Computed values

HSE06@PBE run on K1 Li2 P1 S4 in I-42m, (100) face, thickness t = 16.3 Å finished: computed bandgap = 3.48 eV
PBE run on TaVC in P3m1, (11-20) surface, 7.5 Å film (remark: doubtful: it includes the strain energy of another functional's geometry) finished: surface energy σ = 3.31 J/m²